[r2SCAN] amorphous In-Ga-Zn oxide (In:Ga:Zn = 4:2:3), In atom (with a share of the trapped electrons; neighbours O at 2.15, 2.19 and 2.35 Å; H at 2.09 Å; nearest metal In at 2.75 Å; 1.44 Å from the defect) at an O vacancy holding one H (charge -1; as H on metal; the missing O was bonded to 3 In; nearest metals In at 1.4 Å, In at 2.1 Å, In at 2.3 Å, Zn at 2.9 Å and Zn at 3.3 Å) (remark: a learned potential made the glass; it may ionize in a larger cell; metals trap two of the electrons, and in HSE06 such forms are almost never as stable as charge +1): excess s-electron population in the atomic sphere over that of the same atom in the absence of the defect = 0.15
[r2SCAN] amorphous gallium zinc oxide with an atomic Ga:Zn ratio of 5:1, Ga atom (with a share of the trapped electrons; neighbours O at 1.86, 1.90 and 1.97 Å; nearest metal Zn at 2.46 Å; 3.35 Å from the defect) at interstitial H (charge -1; as a hydroxyl; nearest metals Ga at 2.3 Å, Zn at 2.8 Å, Ga at 3.0 Å, Ga at 3.1 Å and Ga at 3.1 Å) (remark: a learned potential made the glass; metals trap two of the electrons, and in HSE06 such forms are almost never as stable as charge +1): excess s-electron population in the atomic sphere over that of the same atom in the absence of the defect = 0.18
[r2SCAN] In-Ga-Zn oxide (amorphous, 2:1:1 metal atomic ratio), In atom (with a share of the trapped electrons; neighbours O at 2.16, 2.18, 2.19, 2.23 and 2.65 Å; nearest metal In at 2.83 Å; 5.0 Å from the defect) at interstitial H (charge -1; as a hydroxyl; nearest metals Zn at 2.3 Å, In at 2.6 Å, In at 2.7 Å, In at 3.0 Å and In at 3.0 Å) (remark: a learned potential made the glass; it may ionize in a larger cell; metals trap two of the electrons, and in HSE06 such forms are almost never as stable as charge +1): excess s-electron population in the atomic sphere over that of the same atom in the absence of the defect = 0.05
[r2SCAN] glassy Ga2O3, Ga atom (with a share of the trapped electrons; neighbours O at 1.88, 1.90 and 1.91 Å; nearest metal Ga at 2.49 Å; 3.48 Å from the defect) at interstitial H (charge -1; as a hydroxyl; nearest metals Ga at 2.6 Å, Ga at 2.6 Å, Ga at 2.8 Å, Ga at 2.8 Å and Ga at 2.9 Å) (remark: a learned potential made the glass; metals trap two of the electrons, and in HSE06 such forms are almost never as stable as charge +1): excess s-electron population in the atomic sphere over that of the same atom in the absence of the defect = 0.12
[r2SCAN] glassy InGaZnO4, In atom (with a share of the trapped electrons; neighbours O at 2.06, 2.15 and 2.16 Å; nearest metal In at 2.87 Å; 3.64 Å from the defect) at an O vacancy holding one H (charge -1; as H on metal; the missing O was bonded to 2 In and 1 Zn; nearest metals In at 2.0 Å, In at 2.1 Å, Zn at 2.4 Å, Ga at 2.8 Å and Ga at 2.9 Å) (remark: a learned potential made the glass; metals trap two of the electrons, and in HSE06 such forms are almost never as stable as charge +1): excess s-electron population in the atomic sphere over that of the same atom in the absence of the defect = 0.20
[r2SCAN] amorphous indium gallium oxide with an atomic In:Ga ratio of 1:1, In atom (with a share of the trapped electrons; neighbours O at 2.10, 2.13, 2.28, 2.28 and 2.40 Å; nearest metal Ga at 2.76 Å; 1.99 Å from the defect) at an O vacancy (charge 0; the missing O was bonded to 3 In and 1 Ga; nearest metals Ga at 1.7 Å, In at 2.0 Å, In at 2.5 Å, In at 2.7 Å and In at 3.2 Å) (remark: a learned potential made the glass; it may ionize in a larger cell): excess s-electron population in the atomic sphere over that of the same atom in the absence of the defect = 0.09
[r2SCAN] In-Ga-Zn oxide (amorphous, 2:2:1 metal atomic ratio), Zn atom (with a share of the trapped electrons; neighbours O at 1.92, 1.96 and 2.33 Å; nearest metal In at 2.61 Å; 2.41 Å from the defect) at interstitial H (charge -1; as a hydroxyl; nearest metals Zn at 2.4 Å, In at 2.7 Å, In at 2.8 Å, Ga at 2.9 Å and In at 3.1 Å) (remark: a learned potential made the glass; metals trap two of the electrons, and in HSE06 such forms are almost never as stable as charge +1): excess s-electron population in the atomic sphere over that of the same atom in the absence of the defect = 0.05
[r2SCAN] amorphous In-Ga-Zn oxide (In:Ga:Zn = 2:1:2), Zn atom (with a share of the trapped electrons; neighbours O at 1.95, 2.00 and 2.09 Å; nearest metal Zn at 2.50 Å; 1.59 Å from the defect) at an O vacancy (charge 0; the missing O was bonded to 1 In, 1 Ga and 2 Zn; nearest metals Zn at 1.6 Å, Ga at 1.8 Å, Zn at 1.8 Å, In at 2.9 Å and Zn at 3.4 Å) (remark: a learned potential made the glass): excess s-electron population in the atomic sphere over that of the same atom in the absence of the defect = 0.06
[r2SCAN] In-Ga-Zn oxide (amorphous, 3:1:1 metal atomic ratio), In atom (with a share of the trapped electrons; neighbours O at 2.12, 2.23, 2.25 and 2.28 Å; H at 2.03 Å; nearest metal Ga at 2.76 Å; 1.98 Å from the defect) at an O vacancy holding one H (charge -1; as H on metal; the missing O was bonded to 3 In and 1 Ga; nearest metals Ga at 1.4 Å, In at 2.0 Å, In at 2.5 Å, In at 3.6 Å and Ga at 3.9 Å) (remark: a learned potential made the glass; metals trap two of the electrons, and in HSE06 such forms are almost never as stable as charge +1): excess s-electron population in the atomic sphere over that of the same atom in the absence of the defect = 0.08
[r2SCAN] amorphous gallium zinc oxide with an atomic Ga:Zn ratio of 1:5, Zn atom (with a share of the trapped electrons; neighbours O at 1.92, 1.96 and 2.31 Å; nearest metal Ga at 2.60 Å; 1.61 Å from the defect) at an O vacancy (charge 0; the missing O was bonded to 1 Ga and 2 Zn; nearest metals Ga at 1.6 Å, Zn at 1.6 Å, Zn at 1.7 Å, Zn at 3.2 Å and Ga at 3.3 Å) (remark: a learned potential made the glass): excess s-electron population in the atomic sphere over that of the same atom in the absence of the defect = 0.05
[r2SCAN] amorphous indium zinc oxide with an atomic In:Zn ratio of 1:2, In atom (with a share of the trapped electrons; neighbours O at 2.08, 2.09 and 2.14 Å; nearest metal Zn at 2.77 Å; 1.24 Å from the defect) at an O vacancy (charge 0; the missing O was bonded to 3 In and 1 Zn; nearest metals In at 1.2 Å, Zn at 2.1 Å, In at 2.3 Å, In at 3.1 Å and In at 3.2 Å) (remark: a learned potential made the glass; the structure isn't a minimum in HSE06): excess s-electron population in the atomic sphere over that of the same atom in the absence of the defect = 0.14
[r2SCAN] amorphous In-Ga-Zn oxide (In:Ga:Zn = 3:2:1), In atom (with a share of the trapped electrons; neighbours O at 2.20, 2.22, 2.23, 2.41 and 2.61 Å; nearest metal Ga at 2.82 Å; 6.3 Å from the defect) at an O vacancy holding one H (charge -1; as H on metal; the missing O was bonded to 3 In and 1 Ga; nearest metals Ga at 2.0 Å, In at 2.3 Å, In at 2.3 Å, In at 2.8 Å and Zn at 3.5 Å) (remark: a learned potential made the glass; it may ionize in a larger cell; metals trap two of the electrons, and in HSE06 such forms are almost never as stable as charge +1; includes a lasting rearrangement of the glass): excess s-electron population in the atomic sphere over that of the same atom in the absence of the defect = 0.10